Simulation summary

* Tb2CaTe4 [P2/m]: r2SCAN+rVV10 shortest Tb–Te bond length 3.03 Å, shortest Ca–Te bond length 3.11 Å
* Nb2Pt3 [Immm]: DFT (r2SCAN) ε2^inter(0.5 eV) 50, ε2^inter(0.75 eV) 36, ε2^inter(1 eV) 35, ε2^inter(1.25 eV) 28, ε2^inter(1.5 eV) 25, ε2^inter(2 eV) 21
* PtRh2Co8 [C2/m]: DFT (r2SCAN) formation energy from the elements -0.01 eV/atom
* Pd5In2Sn [I4/mmm]: DFT (r2SCAN) density 10.9 g/cm³
* RbYZnBr6 [P312]: r2SCAN+rVV10 electron mass m* in the basal (ab) plane 0.63 mₑ, electron effective mass along c 1.2 mₑ
* Ta2PaK3O9 [P-3m1]: DFT (r2SCAN) formation energy from the elements -3.06 eV/atom
* Fe2Zn3 [I4/mmm]: DFT (r2SCAN) saturation magnetization 0.93 T, spin polarization of the density of states at the Fermi level -27 %
* BiSrBa2O6 [R-3]: DFT (r2SCAN) ħω_p 1.00 eV, Fermi velocity vF (rms) 1.09 ×10⁵ m/s, product of resistivity and mean free path 56.8 ×10⁻¹⁶ Ω m², transport spin polarization -100 %
* Np(PO4)F [C2/m]: DFT (r2SCAN) splitting between the top valence band and the next same-spin band 0.06 eV
* Zr4CuSe8 [F-43m]: DFT (r2SCAN) DOS at EF 0.31 per eV per atom
* InAgYCa [F-43m]: DFT (r2SCAN) cell volume per atom 25.8 Å^3/atom
* InBiBaBr6 [P-31c]: r2SCAN+rVV10 principal EFG component Vzz at the Br site 21.8 ×10²¹ V/m², quadrupole asymmetry parameter for bromine 0.45, Br quadrupolar coupling constant CQ (absolute value) 162 MHz, highest pure quadrupole resonance frequency of bromine 83.9 MHz
* Pd12Pt3Ag [P4/mmm]: DFT (r2SCAN) cell volume per atom 15.1 Å^3/atom
* BaTe [P6_3/mmc]: r2SCAN+SOC SOC-corrected r2SCAN band gap 1.83 eV
* Ni3Mg2Sc3 [P6_3/mcm]: DFT (r2SCAN) Mg quadrupolar coupling constant CQ (absolute value) 0.960 MHz, highest pure quadrupole resonance frequency of magnesium 0.288 MHz, principal EFG component Vzz at the Ni site 3.22 ×10²¹ V/m², quadrupole asymmetry parameter for nickel 0.40, Ni quadrupolar coupling constant CQ (absolute value) 12.6 MHz, highest pure quadrupole resonance frequency of nickel 6.46 MHz
* TiZnMg30O32 [P4/mmm]: hybrid DFT (HSE06) calculated band gap 1.83 eV